Crystal	Symmetry	System	Functional	Remark	Result
α-Si3N4	P31c	Rh on Si's site, on the 6c site with 4 N neighbours at a mean 1.74 Å	r2SCAN with HSE06 band edges	less sure for a partly filled d or f shell; the host's gap may be too narrow	(+/0) CTL above the VBM 1.82 eV; donor ionization energy (+/0) 4.31 eV; acceptor ionization energy (0/−) 2.89 eV; (0/−) CTL below the CBM 3.25 eV; (−/2−) CTL above the VBM 4.12 eV; (−/2−) CTL below the CBM 2.01 eV
cubic AsB	-	Na substituting for B	r2SCAN with HSE06 band edges	not converged with the cell's size; may be too deep	(+/0) CTL above the VBM 0.47 eV; donor ionization energy (+/0) 1.36 eV
ordered Hf$_{0.5}$Zr$_{0.5}$O$_{2}$	Cmmm	Ti substituting for Zr	hybrid DFT (HSE06)	less sure for a partly filled d or f shell; a charge may not be stable; the carriers may be the host's own; the host's gap may be too narrow; this method missed its lab check	(−/2−) CTL above the VBM 5.14 eV; (−/2−) CTL below the CBM 0.18 eV
A-La$_{2}$O$_{3}$	-	Al substituting for La, μ$_{tot}$(q = 0) = 0 μB, μ$_{tot}$(q = -1) = 1 μB	DD-r2SCAN	depends on the cell's size	acceptor ionization energy (0/−) 5.32 eV; (0/−) CTL below the CBM 0.72 eV
O interstitial in amorphous In-Ga-Zn-O (In:Ga:Zn = 5:1:3)	-	at a site where it rests at charge 0 as a peroxide ion, with O bonded to Zn at 2.02 Å, Zn at 2.03 Å, In at 2.40 Å, and O bonded to In at 2.13 Å, In at 2.14 Å	DFT (r2SCAN)	a learned potential made the glass; not checked against measurements, and a related check on crystals missed; one site in one model; includes a lasting rearrangement of the glass	(0/2−) CTL above the VBM 0.42 eV
2H-Se$_{2}$W	P6$_{3}$/mmc	P substituting for Se	DD-RSH-CAM	may be too deep; this method missed its lab check	acceptor ionization energy (0/−) 0.25 eV; (0/−) CTL below the CBM 1.26 eV
monoclinic HfO$_{2}$	P2$_{1}$/c	complex of the H interstitial and Al substituting for Hf, μ$_{tot}$(q = +1) = 1 μB, μ$_{tot}$(q = 0) = 0 μB	hybrid DFT (HSE06)	the same atoms are lower as another defect; the host itself traps this carrier about as well	(+/0) CTL above the VBM 0.49 eV; donor ionization energy (+/0) 5.23 eV
ordered Sc$_{0.125}$Al$_{0.875}$N	Cm	Co substituting for Sc, atomically ordered alloy	DD-RSH-CAM	less sure for a partly filled d or f shell; the carriers may be the host's own; a charge may not be stable; this method missed its lab check	(3+/+) CTL above the VBM 0.32 eV; (3+/+) CTL below the CBM 5.69 eV
hafnon (HfO$_{4}$Si)	-	B substituting for O	r2SCAN with HSE06 band edges	the host's gap may be too narrow	(3+/2+) CTL above the VBM 3.57 eV; (3+/2+) CTL below the CBM 3.67 eV; (2+/+) CTL above the VBM 3.88 eV; (2+/+) CTL below the CBM 3.37 eV; (−/2−) CTL above the VBM 5.27 eV; (−/2−) CTL below the CBM 1.98 eV
rutile O$_{2}$Sn	P4$_{2}$/mnm	Sr substituting for Sn	r2SCAN with HSE06 band edges + a polaron self-interaction correction	the host's gap may be too narrow; the carriers probably lie mostly on the host's atoms	(−/2−) CTL above the VBM 1.54 eV; (−/2−) CTL below the CBM 1.31 eV
C	Fd-3m	interstitial Li	G0W0@r2SCAN + r2SCAN relaxation energies	the carriers may be the host's own; a lower state may be missing; the host's gap may be too narrow; not converged with the cell's size; not checked against measurements	(+/0) CTL above the VBM 5.12 eV
In3AlAs4	P-43m	Zr on Al's site, an ordered alloy	HSE06 + a hydrogenic model with r2SCAN's band mass	spin-orbit coupling matters here, and is left out; less sure for a partly filled d or f shell; this method missed its lab check	(+/0) CTL above the VBM 1.04 eV; donor ionization energy (+/0) 0.00 eV
diamond cubic Si	Fd-3m	complex of the F interstitial and the vacancy, most stable configuration of each charge state	hybrid DFT (HSE06)	-	(+/0) CTL above the VBM 0.36 eV; linear pressure coefficient of ε(+1/0) − E$_{VBM}$ -30 meV/GPa; pressure coefficient of the (+1/0) transition level relative to the conduction band, as depth below the CBM 13 meV/GPa
h-BN	P6$_{3}$/mmc	Ni interstitial	G0W0@r2SCAN + r2SCAN+rVV10 relaxation energies	a lower state may be missing; less sure for a partly filled d or f shell; the host's gap may be too narrow; not converged with the cell's size; not checked against measurements	(+/0) CTL above the VBM 3.01 eV
Si2N2O	Cmc21	vacancy of O, net spin 0 μB at charge 0 and 1 μB at charge -1	DFT (r2SCAN)	this method missed its lab check	acceptor ionization energy (0/−) 5.02 eV; (0/−) CTL below the CBM 0.61 eV
monoclinic As2Se3	P21/c	interstitial Ru	r2SCAN+rVV10 with HSE06 band edges	a lower state may be missing; less sure for a partly filled d or f shell; a charge may not be stable	(2+/+) CTL above the VBM 0.88 eV; (2+/+) CTL below the CBM 1.12 eV; (+/0) CTL above the VBM 0.99 eV; donor ionization energy (+/0) 1.01 eV; acceptor ionization energy (0/−) 1.21 eV; (0/−) CTL below the CBM 0.78 eV
4H-CSi	-	complex of P substituting for C and F substituting for C, most stable configuration of each charge state	hybrid DFT (HSE06)	not checked against measurements	(2+/+) CTL above the VBM 2.41 eV; linear pressure coefficient of ε(+2/+1) − E$_{VBM}$ 10 meV/GPa; pressure coefficient of the (+2/+1) transition level relative to the conduction band, as depth below the CBM -8 meV/GPa
rhombohedral LiNbO$_{3}$	R3c	La substituting for Nb	G0W0@r2SCAN + r2SCAN relaxation energies	less sure for a partly filled d or f shell; an unsure finite-size correction; the host's gap is unsure; not converged with the cell's size; not checked against measurements	(4+/2+) CTL above the VBM 1.08 eV
α-quartz SiO2	P3221	Pt on Si's site	hybrid DFT (HSE06)	spin-orbit coupling matters here, and is left out; less sure for a partly filled d or f shell; the host's gap may be too narrow	(+/0) CTL above the VBM 1.43 eV; donor ionization energy (+/0) 6.39 eV; acceptor ionization energy (0/−) 3.47 eV; (0/−) CTL below the CBM 4.35 eV; (−/2−) CTL above the VBM 5.38 eV; (−/2−) CTL below the CBM 2.44 eV
wurtzite BeO	P6$_{3}$mc	complex of an O vacancy and a Be vacancy, most stable configuration of each charge state	DD-r2SCAN	not checked against measurements	acceptor ionization energy (0/−) 6.62 eV; linear pressure coefficient of ε(0/-1) − E$_{VBM}$ -14 meV/GPa; pressure coefficient of the (0/-1) transition level relative to the conduction band, as depth below the CBM 65 meV/GPa
alpha-Al$_{2}$O$_{3}$	R-3c	Al vacancy, μ$_{tot}$(q = 0) = 3 μB, μ$_{tot}$(q = -1) = 2 μB	HISS	the spin is unsure; this method missed its lab check	acceptor ionization energy (0/−) 2.06 eV; (0/−) CTL below the CBM 7.39 eV
ordered Ge$_{0.25}$Si$_{0.75}$	P-4m2	Gd substituting for Ge, atomically ordered alloy	DD-RSH-CAM	may be too deep; a less sure level; this method missed its lab check; 4f levels left out	(+/0) CTL above the VBM 0.15 eV; donor ionization energy (+/0) 0.75 eV
Fe substituting for Hf in free-standing monolayer 1T-HfS$_{2}$	-	-	hybrid DFT (HSE06)	the defect holds the carrier little better than the perfect sheet does; such values missed their lab check	(2+/+) CTL above the VBM -0.24 eV; (2+/+) CTL below the CBM 2.42 eV; (+2/+1) charge transition level relative to the vacuum level -7.30 eV
bixbyite In$_{2}$O$_{3}$	Ia-3	Ag interstitial	r2SCAN with HSE06 band edges + a hydrogenic model with r2SCAN's band mass	a lower state may be missing; less sure for a partly filled d or f shell; the host's gap may be too narrow	(+/0) CTL above the VBM 2.58 eV; donor ionization energy (+/0) 0.03 eV